First-principles data

With r²SCAN+rVV10 with HSE06 band edges, we obtain for an iron atom occupying a boron lattice site in h-BN (in the growth that favours it most, with chemical potentials relative to the elements of 0 eV for Fe and -1.77 eV for B) (remark: not converged with the cell's size; an unsure finite-size correction; not checked against measurements) a formation energy (charge +2, Fermi level at VBM) of 2.82 eV.
With r²SCAN with HSE06 band edges, we obtain for Cr on Hf's site in HfZrO4 (Cmmm) (in the growth that favours it most, with chemical potentials relative to the elements of -4.49 eV for Cr and -9.21 eV for Hf) (remark: the host itself is unstable; the chemical potentials are unsure; the defect may not keep this charge in a larger cell; not checked against measurements) a formation energy (charge -4, Fermi level at VBM) of 18.08 eV.
With r²SCAN with HSE06 band edges, we obtain for Cr on Cd's site in zinc-blende CdS (F-43m) (in the growth that favours it most, with chemical potentials relative to the elements of -0.35 eV for Cr and 0 eV for Cd) (remark: not checked against measurements) a formation energy (charge +2, Fermi level at VBM) of -0.62 eV, a formation energy (charge +1, Fermi level at VBM) of -0.21 eV, a formation energy (charge 0, Fermi level at VBM) of 1.00 eV, a formation energy (charge -1, Fermi level at VBM) of 3.46 eV and a formation energy for EF in the middle of the band gap of 0.84 eV.
With r²SCAN with HSE06 band edges, we obtain for a tin atom occupying a phosphorus lattice site in gallium phosphide (GaP) (in the growth that favours it most, with chemical potentials relative to the elements of 0 eV for Sn and -1.05 eV for P) (remark: not converged with the cell's size; not checked against measurements) a formation energy (charge +2, Fermi level at VBM) of 1.36 eV.
Calculations on a selenium atom occupying a nitrogen lattice site in alpha-Si3N4 (on the 6c site with 3 Si neighbours at a mean 1.73 Å, in the growth that favours it most, with chemical potentials relative to the elements of -0.77 eV for Se and -2.23 eV for N) with r²SCAN with HSE06 band edges (remark: not converged with the cell's size; not checked against measurements) yield a formation energy (charge +1, Fermi level at VBM) of 1.18 eV, a formation energy (charge 0, Fermi level at VBM) of 5.61 eV, a formation energy (charge -1, Fermi level at VBM) of 9.67 eV, a formation energy (charge -2, Fermi level at VBM) of 14.63 eV and a formation energy for EF in the middle of the band gap of 4.24 eV.
With r²SCAN with HSE06 band edges, we obtain for interstitial Al in alpha-quartz SiO2 (P3221) (in the growth that favours it most, with chemical potentials relative to the elements of -1.5 eV for Al) (remark: a lower state may be missing; not checked against measurements) a formation energy (charge +1, Fermi level at VBM) of -0.01 eV, a formation energy (charge 0, Fermi level at VBM) of 5.94 eV, a formation energy (charge -1, Fermi level at VBM) of 11.69 eV, a formation energy (charge -2, Fermi level at VBM) of 19.93 eV and a formation energy for EF in the middle of the band gap of 3.89 eV.
With r²SCAN with HSE06 band edges, we obtain for a hydrogen atom occupying a silicon lattice site in β-MoSi2 (P6_222) (in the growth that favours it most, with chemical potentials relative to the elements of -0.71 eV for H and -0.49 eV for Si) (remark: an unsure finite-size correction; not checked against measurements) a formation energy (charge -3, Fermi level at VBM) of 1.56 eV.
Calculations on a tantalum atom occupying an aluminum lattice site in yttrium aluminum garnet (Y3Al5O12) (on the 16a site with 6 O neighbours at a mean 1.92 Å, with the pure elements as reservoirs) with HSE06 (remark: a hybrid suits this metal reservoir poorly; not checked against measurements) yield a formation energy (charge -2, Fermi level at VBM) of 16.28 eV.
Calculations on interstitial N in wurtzite CdSe (P63mc) (in the growth that favours it most, with chemical potentials relative to the elements of -1.03 eV for N) with r²SCAN+rVV10 with HSE06 band edges (remark: a lower state may be missing; not checked against measurements) yield a formation energy (charge +3, Fermi level at VBM) of 4.51 eV, a formation energy (charge +2, Fermi level at VBM) of 4.00 eV, a formation energy (charge +1, Fermi level at VBM) of 3.77 eV, a formation energy (charge 0, Fermi level at VBM) of 4.66 eV, a formation energy (charge -1, Fermi level at VBM) of 6.13 eV and a formation energy for EF in the middle of the band gap of 4.57 eV.
With r²SCAN+rVV10 with HSE06 band edges, we obtain for a nickel atom occupying an aluminum lattice site in indium aluminum arsenide (In3AlAs4) (P-43m) (an ordered alloy, in the growth that favours it most, with chemical potentials relative to the elements of -0.38 eV for Ni and -0.96 eV for Al) (remark: the defect may not keep this charge in a larger cell; not checked against measurements) a formation energy (charge +2, Fermi level at VBM) of 2.25 eV.
Calculations on B on Ta's site in B-Ta2O5 (C2/c) (in the growth that favours it most, with chemical potentials relative to the elements of -5.1 eV for B and -8.07 eV for Ta) with r²SCAN with HSE06 band edges (remark: not checked against measurements) yield a formation energy (charge +4, Fermi level at VBM) of 0.16 eV, a formation energy (charge +3, Fermi level at VBM) of 0.36 eV, a formation energy (charge +2, Fermi level at VBM) of 1.48 eV, a formation energy (charge +1, Fermi level at VBM) of 2.63 eV, a formation energy (charge -1, Fermi level at VBM) of 5.90 eV and a formation energy (charge -2, Fermi level at VBM) of 7.07 eV.
Calculations on an interstitial tantalum atom in sinoite (Si2ON2) (with the pure elements as reservoirs) with HSE06 (remark: a lower state may be missing; a hybrid suits this metal reservoir poorly; not checked against measurements) yield a formation energy (charge 0, Fermi level at VBM) of 6.83 eV, a formation energy (charge -1, Fermi level at VBM) of 11.25 eV, a formation energy (charge -2, Fermi level at VBM) of 16.70 eV and a formation energy (charge -3, Fermi level at VBM) of 22.66 eV.
With r²SCAN with HSE06 band edges, we obtain for substitutional iridium in cubic diamond (C) (in the growth that favours it most, with chemical potentials relative to the elements of 0 eV for Ir and 0.12 eV for C) (remark: not converged with the cell's size; not checked against measurements) a formation energy (charge +1, Fermi level at VBM) of 8.38 eV, a formation energy (charge 0, Fermi level at VBM) of 11.66 eV, a formation energy (charge -1, Fermi level at VBM) of 16.05 eV, a formation energy (charge -2, Fermi level at VBM) of 22.06 eV and a formation energy for EF in the middle of the band gap of 11.02 eV.
With r²SCAN with HSE06 band edges, we obtain for interstitial N in rhombohedral YOF (R-3m) (in the growth that favours it most, with chemical potentials relative to the elements of -1.03 eV for N) (remark: a lower state may be missing; not checked against measurements) a formation energy (charge +2, Fermi level at VBM) of 1.08 eV, a formation energy (charge +1, Fermi level at VBM) of 3.04 eV, a formation energy (charge 0, Fermi level at VBM) of 5.88 eV, a formation energy (charge -1, Fermi level at VBM) of 8.59 eV, a formation energy (charge -2, Fermi level at VBM) of 12.93 eV and a formation energy for EF in the middle of the band gap of 5.27 eV.
Calculations on a hafnium atom occupying a germanium lattice site in cristobalite-like GeSe2 (I-42d) (in the growth that favours it most, with chemical potentials relative to the elements of -3.79 eV for Hf and -0.06 eV for Ge) with r²SCAN+rVV10 with HSE06 band edges (remark: the defect may not keep this charge in a larger cell; not checked against measurements) yield a formation energy (charge -3, Fermi level at VBM) of 7.92 eV.
Calculations on interstitial Ti in hexagonal La2O3 (P-3m1) (in the growth that favours it most, with chemical potentials relative to the elements of -0.03 eV for Ti) with r²SCAN with HSE06 band edges (remark: a lower state may be missing; an unsure finite-size correction; not checked against measurements) yield a formation energy (charge +4, Fermi level at VBM) of -10.95 eV and a formation energy for EF in the middle of the band gap of -0.38 eV.